Simulation summary

r2SCAN meta-GGA run on HfTi2NiSi4 [#6] finished: E_form = -0.53 eV atom⁻¹
DFT (PBEsol) run on PdPt3Ge2Si2 [Pm] finished: E_form = -0.60 eV atom⁻¹